* beta-AlH₃, neutral Al vacancy, 64-atom cell, Al-rich growth conditions: PET-OMat-S+D3(BJ) (machine-learned potential) formation energy E_f 6.55 eV
* MgV₂O₆ (C2/m), neutral O vacancy (3-fold site), supercell size: 27 atoms, reference: pure elements: PBE formation energy E_f 4.30 eV
* ZrSiS (P4/nmm), neutral S interstitial, supercell size: 24 atoms, reference: pure elements: PBEsol formation energy E_f 4.66 eV
* Na4SnO4 (P-1), neutral O vacancy (site 3 of 4), 36-atom cell, from the pure elements: r²SCAN (remark: doubtful: it includes the strain energy of another functional's geometry) formation energy E_f 3.41 eV
* Cs₂AgInCl₆ double perovskite, neutral Cs vacancy, supercell size: 30 atoms, reference: pure elements: vdW-DF (remark: doubtful: it includes the strain energy of another functional's geometry) formation energy E_f 5.60 eV
* Sb₆Se₂Te₇ (C2/m), neutral Sb vacancy (site 2 of 2), supercell size: 30 atoms, reference: pure elements: rev-vdW-DF2 formation energy E_f 1.66 eV
* La₂MgIn₉ (P3̄m1), neutral La interstitial, supercell size: 36 atoms, reference: pure elements: r2SCAN+D3(BJ)-ATM (remark: doubtful: it includes the strain energy of another functional's geometry) formation energy E_f -2.10 eV
* RbLaAu₄O₈ (I4̄), neutral O vacancy (site 2 of 2), supercell size: 28 atoms, reference: pure elements: PBEsol (remark: doubtful) formation energy E_f 1.93 eV
* tetragonal ZrO₂, neutral Zr vacancy, 24-atom cell, Zr-rich growth conditions: LAK (remark: doubtful: it includes the strain energy of another functional's geometry) formation energy E_f 16.71 eV
* Co₃S₄ (I4₁/amd), neutral Co interstitial, 28-atom cell, Co-rich growth conditions: PBEsol formation energy E_f 0.40 eV
* ordered Sn₀.₅Ge₀.₂₅Si₀.₂₅ (P3m1), neutral Ge on the Si site (next to 1 Ge and 3 Sn), supercell size: 32 atoms, reference: pure elements: r²SCAN formation energy E_f -0.18 eV
* BaZnAsF (P4/nmm), neutral As vacancy, supercell size: 32 atoms, reference: pure elements: r²SCAN (remark: doubtful) formation energy E_f 2.98 eV
* ordered ZnSe₀.₅Te₀.₅ (P3m1), neutral Zn on the Te site, supercell size: 36 atoms, reference: pure elements: PBEsol formation energy E_f 3.09 eV
* 2H-AlN, neutral N vacancy, 36-atom cell, N-rich growth conditions: PBEsol formation energy E_f 6.08 eV
* GaAlGeO₅ (Pc), neutral Ge on the Ga site (6-fold site), supercell size: 32 atoms, reference: pure elements: r²SCAN (remark: doubtful: it includes the strain energy of another functional's geometry) formation energy E_f 2.93 eV
* HfZrCN (R3m), neutral Hf vacancy, 28-atom cell, from the pure elements: PET-OMat-S (machine-learned potential) formation energy E_f 5.27 eV